TiSi [Pnma], Mo on Si's site, rich limits set by the pure elements or spontaneous vacancies, ignoring other compounds | optB86b-vdW on r²SCAN geometries (remark: not checked against measurements) | solution energy of Mo under Ti-rich conditions, relative to bulk Mo 1.29 eV | solution energy of Mo under Si-rich conditions, relative to bulk Mo 2.83 eV
CoAl (cobalt aluminide) [Pm-3m], oxygen atoms inserted at random interstitial positions, 2.8 per 100 lattice sites, begun with parallel moments, atoms at rest, averaged over directions | LDA + Kubo-Greenwood on PBEsol geometries (remark: not checked against measurements; the interstitials may not be on their most stable site; another site could change it twofold or more) | spin-up residual resistivity (spin parallel to the initial moments) 190 μΩ cm | residual resistivity ρ_↓ of the spin channel antiparallel to the initial magnetic moments 190 μΩ cm
non-crystalline Ga-Zn oxide of metal composition Ga:Zn = 1:2, O atom (bonded to 1 Ga and 2 Zn at 1.84 to 1.95 Å), defect-free, quenched sample 7 | LAK on r²SCAN geometries (remark: such values missed their lab check; a learned potential made the glass) | C_Q (e²qQ/h) of ¹⁷O 3.91 MHz
initially clean NiSi(010) (Pnma setting, b the shortest axis) after adsorption of 3.5 S/nm², reaction S(g) → S(surface), 1.13 nm² cell | r²SCAN+rVV10 (remark: not checked against measurements; a rebuilt layer, which a real surface needn't reach; the starting surface has a lower form) | mean energy of reaction for building up this coverage from zero -5.27 eV
single Fe adatom at a densely packed step edge of Ta(110) | PBEsol | ΔE(terrace → step foot) -0.737 eV
H3O⁺-assisted hydrolytic Si–C bond rupture in aqueous medium (Si(OH)3-CH2Si(OH)3 cluster for SiC or SiCO), 3 further explicit waters, etchant at 1 mol/L, dissociative path | PBE0-D3(BJ)/SMD//B3LYP-D4 (remark: this method missed its lab check; probably too high, as the hydronium must stay beside the bond) | Gibbs free energy barrier at 25 °C (largest rise from the reactants or any preceding minimum) 152.7 kJ mol⁻¹ | common logarithm of the transition-state theory (TST) rate per bond per second in 1 molar etchant at 25 °C -14.0
zinc-blende ZnS [F-43m], Mo incorporated on the Zn sublattice (Mo_{Zn}) | DD-RSH-CAM | shortest Mo–S bond length, q = -1 2.44 Å | distance of the Mo atom from the lattice site, charge -1 0.19 Å
SiFN(CH3)2(a) → N(CH3)2(a) + SiF(a), Ti5Si3(0001), Si/Ti termination | r²SCAN+rVV10//rev-vdW-DF2 (remark: the same calculation in rev-vdW-DF2 missed its lab check; run without spin, with rev-vdW-DF2's change with spin added; the program warned about an electronic state) | activation energy from the adsorbed reactant 1.55 eV
NbC [Fm-3m], La migration by the vacancy mechanism, on Nb's site, paired with a vacancy of Nb, rich limits set by the pure elements or spontaneous vacancies, ignoring other compounds | optB86b-vdW on r²SCAN geometries (remark: the same calculation in r2SCAN missed its lab check; may not be converged with the cell's size; an upper bound; diffusion in real samples may be far faster) | activation energy of diffusion with equilibrium vacancies, Nb-rich 7.29 eV | activation energy of diffusion with equilibrium vacancies, C-rich 7.17 eV
S vacancy in the near-interface region of amorphous HfO2 on a single WS2 layer, 1.5 Å into the monolayer WS2 from interface 2, total charge +1, reaction: H in the S vacancy → the vacancy + H on a nearby anion | r²SCAN+rVV10 + harmonic transition-state theory (remark: one path at one site in one model; the products have a lower arrangement; only H's modes are counted; no tunnelling; not checked against measurements) | deuterium kinetic isotope effect (kH/kD) for the backward reaction at 125 °C 2.9 | deuterium kinetic isotope effect (kH/kD) for the backward reaction at 400 °C 2.1
GaAl3P4 [P-43m], C on Ga's site, an ordered alloy | r²SCAN with HSE06 band edges (remark: this method missed its lab check) | maximum stable charge state 1 e | lowest stable charge state q -1 e
Cl-doped amorphous Ga-Zn-O (one Cl_O, Ga:Zn = 2:1), at an O site originally bonded to Ga at 1.94 Å, Zn at 1.97 Å, Zn at 1.98 Å, Ga at 2.13 Å | DD-PBE0 (remark: a learned potential made the glass; not checked against measurements; one site in one model) | Fermi level, counted upwards from the conduction band minimum, at which the ion takes two electrons and parts into a neutral O vacancy and a distant ion (charge +1) -0.61 eV
α-cristobalite SiO2(101) slab with 4.9 single Si–OH groups per square nanometer of surface, reaction O-H* + BCl3 + pyridine → O-BCl2* + pyridine·HCl (first ligand exchange), 1.63 nm² cell | HSE06-D3(BJ)//r²SCAN+rVV10 (remark: r2SCAN+rVV10 missed its lab check on barriers; a higher saddle may lie on the way; the saddle covers only a later part of the step; the saddle covers only part of the step) | reverse barrier height measured from the adsorbed product state 0.03 eV
non-crystalline In–Ga–Zn oxide with [In]:[Ga]:[Zn] = 2:3:1, O atom (bonded to 2 In and 1 Ga; 2.71 Å from the defect) at an O vacancy holding one H (charge +1; as H on metal; the missing O was bonded to 1 In, 2 Ga and 1 Zn; nearest metals Ga at 1.8 Å, Zn at 2.2 Å, In at 2.4 Å, Ga at 3.1 Å and Zn at 3.5 Å) | r2SCAN (remark: not checked against measurements; a learned potential made the glass; includes a lasting rearrangement of the glass; without the cell's charged background, about 0.2 eV higher per unit of positive charge; with the core hole its sign may differ) | initial-state ΔBE(O 1s) vs. the O mean in the defect-free film -0.06 eV | ΔEB(O 1s, initial state) with respect to the same site in the defect-free cell -0.04 eV
HBr on Si(100)-(2×1) with each dimer atom capped by a single Br, coverage 0.85 per nm², intact | ωB97M-V//r²SCAN+rVV10 (remark: not checked against measurements) | adsorption energy (negative if bound) -0.21 eV
wurtzite gallium nitride, Mn–Li complex (Mn_{Ga}–Li_{Ga}), charge -2, Cs symmetry, local vibrational mode: the 3rd highest of 8, in a phonon gap | r2SCAN | proportion of the vibrational mode's kinetic energy localised on the lithium of the defect 0.48 | fraction of the mode's kinetic energy on an N atom 2.01 Å from the defect's Li (larger fraction of 2 such atoms) 0.17 | fraction of the mode's kinetic energy on an N atom 2.01 Å from the defect's Li (smaller fraction of 2 such atoms) 0.11 | fraction of the mode's kinetic energy on one N atom 2.03 Å from the defect Li atom 0.09 | tilt of the defect Li atom's oscillation direction away from the c-axis 28 degrees
bare CoSi2(111), ending in a Si-Co-Si trilayer, ordered monolayer of the phosphonic acid C4H11O3P (R-PO(OH)2 → RPO3H* + ½ H2, R = butyl), 4.1 molecules per nm², 2 per cell | BEEF-vdW on rev-vdW-DF2 geometries (remark: this kind of calculation missed its lab check; such changes were mostly too negative; a packing that reacted further is lower, so the layer may not last) | work-function modification Δϕ due to the coating -1.85 eV
amorphous InGaZnO4 surface carrying 6.9 × 10¹⁴ OH/cm², band of the symmetric C-H stretch of CH2 bonded to C and Zn (one mode per cell) at the reacting site after the step O-H* + ZnEt2 → O-ZnEt* + C2H6, 1.2 nm² cell | PBEsol (remark: such values missed their lab check in r2SCAN+rVV10; one small patch, and a learned potential made the glass; the product may have lower forms) | harmonic frequency 2953 cm-1
reaction Mo((CH3)3CN)2(N(CH3)2)2* → Mo((CH3)3CN)2(N(CH3)2)* + N(CH3)2* on Si-terminated tetragonal MoSi2(112) precovered with 4.8 H per nm², 1.65 nm² cell | r²SCAN+rVV10//rev-vdW-DF2 (remark: the same calculation in rev-vdW-DF2 missed its lab check on clean surfaces' barriers) | activation energy from the adsorbed reactant 0.32 eV | apparent activation energy relative to the gas-phase reactant -2.93 eV | change in transition-state energy from the clean surface, with both energies relative to the gas 0.18 eV
alpha-aluminum oxide [R-3c], vacancy–vacancy complex (Va_{O}–Va_{O}), net spin 0 μB at charge 0 and 1 μB at charge -1 | DD-r²SCAN (remark: such values missed their lab check) | emission FWHM at 0 K for electron capture in charge state 0 0.59 eV | photoluminescence linewidth at 0 K for recombination of a valence-band hole with the defect in charge state -1 0.65 eV
tetragonal STO, vacant Ti site (Va_{Ti}), net spin 1 μB at charge -3 and 0 μB at charge -4 | DD-r²SCAN + one-dimensional multiphonon theory with HSE06 coupling (remark: one charge is never the lowest (negative U); depends on the cell's size; may include a distortion of the host itself; such values missed their lab check badly, and real capture can be far faster) | electron-capture cross section of the -3 charge state at 300 K, direct multiphonon process 8.3e-19 cm²
1st intermediate of Si-N cleavage by aq. OH⁻ (SiF3-NHSi(CH3)3, cluster model for SiCN), 3 further explicit waters, etchant at 1 mol/L, associative path; at this point: adduct | B3LYP-D4/C-PCM | r(Si–N_leaving) 1.729 Å | new-bond length d(Si–O) 1.687 Å | angle θ between the newly formed bond and the bond to the leaving group (LG) 124 degrees
surface reaction Si2Cl6(ads) → 2 SiCl3(ads) on Si-terminated TaSi2(10-12) with 6.5 CH3 per nm² coadsorbed, 1.53 nm² cell | r²SCAN+rVV10//rev-vdW-DF2 (remark: the same calculation in rev-vdW-DF2 missed its lab check on clean surfaces' barriers; the surface itself rearranges; the barrier may be too low, as DFT didn't follow the whole path) | activation energy from the adsorbed reactant 2.49 eV | apparent activation energy relative to the gas-phase reactant 1.92 eV
H interstitial near the Si(001) interface with Si4O5N2, 1.3 Å into the Si from interface 1, bonded to 1 N at charge +1, bonded to 1 Si at charge -1 | HSE06 (remark: one site in one model; its depth differs with its charge; this method missed its lab check) | (+1/-1) charge transition level above the Si VBM 1.05 eV | trap level depth Ec − Et for the +1/-1 transition, relative to Ec of silicon 0.08 eV | (+1/-1) charge transition level above the VBM of amorphous Si4O5N2 3.55 eV | CTL (+1/-1) depth below the a-Si4O5N2 CBM 2.45 eV